DFT results

HISS run on β-TiCu4, (100) slab, film thickness 8.9 Å finished: electron work function = 4.18 eV
r2SCAN meta-GGA run on NbGa (I41/amd), (110) slab, film thickness 7.7 Å finished: electron work function = 4.60 eV
r2SCAN meta-GGA run on Co2Cu5 (Immm), (100) slab, film thickness 3.7 Å finished: electron work function = 4.37 eV
SG4 run on Y3NiSn5 (P-62m), (10-10) slab, film thickness 13.3 Å finished: electron work function = 3.21 eV
optB88-vdW run on Y2IrSi (Amm2), (010) surface, 10.3 Å film finished: electron work function = 3.20 eV
HSE06 hybrid DFT run on CrIr2Pd (R-3m), (11-20) surface, 6.7 Å film finished: electron work function = 4.66 eV
DFT (PBEsol) run on TiVAl2, film, in (100) orientation,, ~8 Å thick ({110} of the parent tetragonal lattice), outermost Al replaced by Ga finished: electron work function = 4.19 eV
SOGGA run on BaVS3, (110) film, about 11 Å thick finished: electron work function = 3.36 eV